First-principles data

Q: What does rVV10 give for aluminum incorporated on the zinc sublattice (AlZn) in Cu2ZnSnO4 (Pmm2, no. 25) (on 1 of 4 sublattice sites) (remark: doubtful: the cells may be in different spin or electronic states, so their differences needn't come from the stated change)?
A: The energy of substitution is -3.02 eV.

Task: estimate the r²SCAN+D3(BJ)-ATM result for molybdenum incorporated on the vanadium sublattice (Mo_V) in Ag3VTe4 (Pmn2_1, no. 31) (on 1 of 4 sublattice sites).
Answer: energy of substitution 1.02 eV